Computed values

* CeRh3B2 (P6/mmm): DFT (r2SCAN) Ce 5d PDOS at EF (states/eV/Ce atom) 0.29, Ce 4f PDOS at EF (states/eV/Ce atom) 0.59, Rh 4d PDOS at EF (states/eV/Rh atom) 0.46, B 2p PDOS at EF (states/eV/B atom) 0.25
* La2MgCo (P4/mmm): DFT (r2SCAN) La–Co nearest-neighbor distance 3.07 Å, La–Mg nearest-neighbor distance 3.57 Å
* TaVGaC (P-6m2): DFT (r2SCAN) Ta 5d PDOS at EF (states/eV/Ta atom) 0.37, V 3d PDOS at EF (states/eV/V atom) 0.90, Ga 4s PDOS at EF (states/eV/Ga atom) 0.006, Ga 4p PDOS at EF (states/eV/Ga atom) 0.12, C 2p PDOS at EF (states/eV/C atom) 0.049
* Sr2MgRh4Ge3 (P-4m2): DFT (r2SCAN) Rh–Ge nearest-neighbor distance 2.48 Å, Mg–Rh nearest-neighbor distance 2.57 Å, Sr–Rh nearest-neighbor distance 3.24 Å
* La2Ir4SbAs3 (P-4m2): DFT (r2SCAN) average QTAIM atomic volume of La 20.5 Å^3, average QTAIM atomic volume of Ir 21.2 Å^3, average QTAIM atomic volume of Sb 18.2 Å^3, average QTAIM atomic volume of As 16.8 Å^3
* CaAu8In3 (R3m): DFT (r2SCAN) smallest gold–gold separation d_min 2.75 Å, Au–In nearest-neighbor distance 3.10 Å, Ca–Au nearest-neighbor distance 3.24 Å
* ytterbium iron garnet (Yb3Fe5O12), 57Fe Mössbauer spectrum: DFT (r2SCAN) ⟨δ⟩ relative to α-Fe 0.33 mm/s
* CePt3Al5 (Pnma): DFT (r2SCAN) occupation n_5d per Ce atom 2.2, occupied Ce 5d band center relative to the Fermi level -2.69 eV, occupation n_4f per Ce atom 1.1, occupied Ce 4f band center relative to the Fermi level -0.36 eV, occupation n_5d per Pt atom 9.0, occupied Pt 5d band center relative to the Fermi level -4.24 eV
* Cm2SBr4 (C2/c): r2SCAN+rVV10 volume per atom 27 Å^3/atom
* SrAu10Zn2 (Fmmm): DFT (r2SCAN) EFG Vzz (Sr) 1.95 ×10²¹ V/m², EFG asymmetry parameter η at the Sr site 0.15, size of the Sr NMR quadrupolar coupling CQ 14.4 MHz, frequency of the uppermost Sr NQR line 2.39 MHz, EFG Vzz (Zn) 3.42 ×10²¹ V/m², EFG asymmetry parameter η at the Zn site 0.30
* Rb2NaAcBr6 (P21/c): r2SCAN+rVV10 volume per atom 37 Å^3/atom
* YScS2 (R3m): DFT (r2SCAN) volume-specific absorption cross-section σ_abs/V of a small sphere in H₂O (400–700 nm) 36 μm²/μm³, volume-specific absorption cross-section σ_abs/V of a small sphere in H₂O (700–1350 nm) 5.6 μm²/μm³
* Na3LuBr6 (P-31c): r2SCAN+SOC r2SCAN band gap with spin-orbit coupling 5.14 eV
* Mg2BiH (Pnma): DFT (r2SCAN) heat of formation -0.3 eV per atom
* ZrNi2Ga5 (I4/mmm): DFT (r2SCAN) volume-specific absorption cross-section σ_abs/V of a small sphere in H₂O (400–700 nm) 12 μm²/μm³, volume-specific absorption cross-section σ_abs/V of a small sphere in H₂O (700–1350 nm) 4.4 μm²/μm³
* Ce8FeS17 (C2/m): DFT (r2SCAN) heat of formation -1.9 eV per atom
* Pb2NbO2(SeO3)2Cl (P21): DFT (r2SCAN) average QTAIM atomic volume of Pb 23.1 Å^3, average QTAIM atomic volume of Nb 9.4 Å^3, average QTAIM atomic volume of Se 15.2 Å^3, average QTAIM atomic volume of Cl 31.1 Å^3, average QTAIM atomic volume of O 14.7 Å^3
* Sb2CNS3F11 (P-1): r2SCAN+rVV10 EFG Vzz (C) -1.63 ×10²¹ V/m², EFG asymmetry parameter η at the C site 0.22, EFG Vzz (N) -7.19 ×10²¹ V/m², EFG asymmetry parameter η at the N site 0.23, size of the N NMR quadrupolar coupling CQ 3.56 MHz, frequency of the uppermost N NQR line 2.87 MHz
* ZrNb3Sn2C2 (P3m1): DFT (r2SCAN) DOS at the Fermi level 0.51 per eV per atom
* TiTa5 (Cmmm): DFT (r2SCAN) plasma frequency ωp 5.34 eV, RMS Fermi velocity 3.90 ×10⁵ m/s, interconnect figure of merit ρλ 7.44 ×10⁻¹⁶ Ω m², min. plasma freq. 4.83 eV, largest principal plasma frequency 6.14 eV, resistivity–mean free path product along the best axis 5.67 ×10⁻¹⁶ Ω m²
* ZnMo2O4 (Fd-3m): r2SCAN+U C11 234 GPa, C12 137 GPa, C44 38.1 GPa
* RbCaMn2Br8 (P-3): r2SCAN+U+rVV10 ρλ product along the least favorable axis 93.7 ×10⁻¹⁶ Ω m², current spin polarisation P 100 %
* ScNi4Ga2 (Fmmm): DFT (r2SCAN) interband contribution to ε2 at 0.5 eV 115, interband contribution to ε2 at 0.75 eV 68, interband contribution to ε2 at 1 eV 35, interband contribution to ε2 at 1.25 eV 22, interband contribution to ε2 at 1.5 eV 16, interband contribution to ε2 at 2 eV 13
* Mg2CoWO6 (R3): r2SCAN+U heat of formation -2.4 eV per atom